DFT results

WC predicts that Mg2CdTe2Se [Cmc21] has a directionally averaged hole effective mass (harmonic mean) of 0.390 m₀ and an enthalpy of mixing ΔH_mix from the Cmc21 end members Mg2CdTe3 and Mg2CdSe3 of 15.29 meV per atom.

PBEsol gives Rb2Li2ThO4 [C2/m] (remark: doubtful) a directionally averaged hole effective mass (harmonic mean) of 3.022 m₀.

r²SCAN+D3(BJ) gives Zn2Al2Se3Te2 [P-3m1] (remark: doubtful: two programs disagree under rVV10) a directionally averaged hole effective mass (harmonic mean) of 0.630 m₀.

MVS predicts that TiSi5C6 [P3m1] has a directionally averaged hole effective mass (harmonic mean) of 0.849 m₀.

MGGAC predicts that CdN6 [C2] has a directionally averaged hole effective mass (harmonic mean) of 2.274 m₀.

r²SCAN predicts that KRb3Mg4Bi4 [I4mm] (remark: doubtful) has a directionally averaged hole effective mass (harmonic mean) of 0.456 m₀.

LDA predicts that K3RbBeP2 [R3m] (remark: doubtful) has a directionally averaged hole effective mass (harmonic mean) of 2.325 m₀.

r²SCAN predicts that SrAuSi2P3 [P21/m] has a directionally averaged hole effective mass (harmonic mean) of 0.386 m₀ and a highest Γ-point phonon frequency of the simulation cell of 511.8 cm^-1.

r²SCAN+D4 predicts that Bi3SbTe4Br4 [Cm] has a directionally averaged hole effective mass (harmonic mean) of 0.894 m₀.

PBEsol gives AgGa4AlTe8 [P-42m] (remark: doubtful: the gap is so narrow that the bands may be inverted) a directionally averaged hole effective mass (harmonic mean) of 0.595 m₀.

r²SCAN gives Mg3P2 (magnesium phosphide) [P-3m1] a directionally averaged hole effective mass (harmonic mean) of 0.357 m₀, a G_VRH of 30.44 GPa, a Young's modulus E in the Hill approximation of 79.25 GPa, an elastic constant C11 of 126.2 GPa and an elastic constant C12 of 57.68 GPa.

r²SCAN+D3(BJ) gives Mg2Cd3SSe4 [R3m] a directionally averaged hole effective mass (harmonic mean) of 0.423 m₀.

PBEsol predicts that ordered BeSe0.5S0.5 [Cmmm] has a directionally averaged hole effective mass (harmonic mean) of 0.583 m₀, a G_VRH of 40.80 GPa, a Young's modulus E in the Hill approximation of 104.7 GPa, a highest Γ-point phonon frequency of the simulation cell of 597.2 cm^-1, an enthalpy of mixing ΔH_mix from the P42/mnm end members BeS and BeSe of 6.497 meV per atom and a Poisson's ratio ν_H in the Hill approximation of 0.283.

rVV10 predicts that Hf3Sn2SSe9 [P3m1] has a directionally averaged hole effective mass (harmonic mean) of 0.666 m₀, a G_VRH of 19.97 GPa, a Young's modulus E in the Hill approximation of 50.32 GPa, an elastic constant C11 of 107.8 GPa and an elastic constant C12 of 25.79 GPa.

TASK gives ScAl2N3 [Imm2] a directionally averaged hole effective mass (harmonic mean) of 2.120 m₀.

PBEsol gives MgZn5S5Se [P3m1] a directionally averaged hole effective mass (harmonic mean) of 0.419 m₀, a G_VRH of 29.21 GPa, a Young's modulus E in the Hill approximation of 77.17 GPa, an elastic constant C11 of 114.8 GPa and an elastic constant C12 of 55.62 GPa.

LDA predicts that Na2HgTe2 [I4/mmm] (remark: doubtful) has a directionally averaged hole effective mass (harmonic mean) of 0.659 m₀.

r²SCAN+D3(BJ)-ATM gives Cs2CaCd2Te4 [C2/m] a directionally averaged hole effective mass (harmonic mean) of 0.582 m₀.

MS1 gives ScCuSSe [P3m1] a directionally averaged hole effective mass (harmonic mean) of 0.577 m₀.

r²SCAN gives CsLaTe2 [P63/mmc] a directionally averaged hole effective mass (harmonic mean) of 0.695 m₀.

r²SCAN+rVV10 gives ordered Hf0.75Ti0.25RhAs [P-43m] a directionally averaged hole effective mass (harmonic mean) of 0.332 m₀ and an enthalpy of mixing ΔH_mix from the F-43m end members TiRhAs and HfRhAs of 5.784 meV per atom.

r²SCAN predicts that Zn2TiPbO6 [R3] (remark: doubtful) has a directionally averaged hole effective mass (harmonic mean) of 2.441 m₀.

r²SCAN+D3(BJ) gives BeZnI3Br [P1] (remark: doubtful) a directionally averaged hole effective mass (harmonic mean) of 1.296 m₀.

PBEsol gives Mg4InGaAs2N8 [Pm] (remark: doubtful) a directionally averaged hole effective mass (harmonic mean) of 1.532 m₀.

rVV10 predicts that InGa3Sb4Se4 [Cm] has a directionally averaged hole effective mass (harmonic mean) of 0.599 m₀, a G_VRH of 10.93 GPa, a Young's modulus E in the Hill approximation of 28.44 GPa, a highest Γ-point phonon frequency of the simulation cell of 238.4 cm^-1, an enthalpy of mixing ΔH_mix from the Pm end members InSbSe and GaSbSe of 6.050 meV per atom and a Poisson's ratio ν_H in the Hill approximation of 0.301.

r²SCAN+D3(BJ) gives ordered In0.2Ga0.2Al0.6N [R3m] a directionally averaged hole effective mass (harmonic mean) of 0.709 m₀.

PBEsol predicts that PbTi2O5 [C2] has a directionally averaged hole effective mass (harmonic mean) of 2.065 m₀.

AK13 predicts that Lu2ZrO5 [C2/c] (remark: doubtful) has a directionally averaged hole effective mass (harmonic mean) of 2.783 m₀.

WC predicts that Na2BaS2 [P-3m1] has a directionally averaged hole effective mass (harmonic mean) of 0.933 m₀.

r²SCAN+SOC predicts that ordered AuIn0.5Al0.5SSe [P1] (remark: doubtful) has a directionally averaged hole effective mass (harmonic mean) of 1.579 m₀.

LMBJ gives CdSbP [C2] a directionally averaged hole effective mass (harmonic mean) of 0.217 m₀.

mBEEF gives ordered RbLiTe0.75Se0.25 [I4mm] (remark: doubtful) a directionally averaged hole effective mass (harmonic mean) of 0.963 m₀.